DFT-PBEsol run on tetragonal HfMoTi2N4 (I-4m2, no. 119) finished: formation energy = -1.49 eV atom⁻¹
PET-OMat-S (machine-learned potential) run on trigonal Mo2NbCN2 (P3m1, no. 156) finished: formation energy = -0.53 eV atom⁻¹
DFT-r2SCAN run on MoZrN2 (P4/nmm) finished: formation energy = -1.05 eV atom⁻¹
PBE+SOC run on cubic AuPdIn (F-43m, no. 216) (remark: doubtful: it includes the strain energy of another functional's geometry) finished: formation energy = -0.13 eV atom⁻¹